{"compound": "monoclinic HfO2", "space_group": "P21/c", "system": "Sn on Hf's site next to interstitial H, charge 0, spin 1/2, about C1 symmetry, nucleus: O with 2 Hf at 2.02 to 2.10 Å and 1 Sn at 2.05 Å, 2.05 Å from the atom with the most spin", "method": "HSE", "remark": "this charge is never the stable one", "¹⁷O hyperfine coupling (A_xx + A_yy + A_zz)/3 [MHz]": -70.8, "¹⁷O dipolar hyperfine coupling T (A∥ = a_iso + 2T) [MHz]": -10.8, "nuclear quadrupole coupling constant of ¹⁷O [MHz]": -2.25, "EFG asymmetry parameter η": 0.45, "spin density integrated over the atom's Voronoi cell [electrons]": 0.069, "PAW-sphere s spin population of the atom [electrons]": 0.008}
{"compound": "low quartz (SiO2)", "system": "Vac_O-Hf_Si associate, charge -1, spin 1/2, about C1 symmetry, nucleus: O with 2 Si at 1.59 to 1.68 Å, 3.82 Å from the atom with the most spin", "method": "DD-PBE0 on HSE06 geometries", "remark": "a lower, rearranged state exists", "¹⁷O hyperfine coupling (A_xx + A_yy + A_zz)/3 [MHz]": -23.9, "¹⁷O dipolar hyperfine coupling T (A∥ = a_iso + 2T) [MHz]": -2.14, "nuclear quadrupole coupling constant of ¹⁷O [MHz]": -5.00, "spin density integrated over the atom's Voronoi cell [electrons]": 0.021}
{"compound": "α-Al2O3", "space_group": "#167", "system": "Vac_O, charge -1, spin 1/2, about C1 symmetry, nucleus: O with 4 Al at 1.81 to 2.02 Å, 4.29 Å from the atom with the most spin", "method": "DD-PBE0 on HSE06 geometries", "remark": "this charge is never the stable one", "¹⁷O hyperfine coupling (A_xx + A_yy + A_zz)/3 [MHz]": -80.0, "¹⁷O dipolar hyperfine coupling T (A∥ = a_iso + 2T) [MHz]": -6.88, "nuclear quadrupole coupling constant of ¹⁷O [MHz]": 2.46, "spin density integrated over the atom's Voronoi cell [electrons]": 0.058}